Calculated properties

α-cristobalite SiO2(101) with 4.9 single silanols per nm², band of the O-H stretch of hydrogen-bonded OH bonded to Si (one mode per cell) at the reacting site before the step Hf-O-H* + Zr(NMe2)4 → Hf-O-Zr(NMe2)3* + HNMe2 (earlier: HfCl4 binds at O-H and loses Cl as HCl, then H2O replaces the grafted group's Cl with OH, releasing HCl (three times)), 1.6 nm² cell | GGA-PBEsol | mean length of the bonds involved in the stretch 1.002 angstrom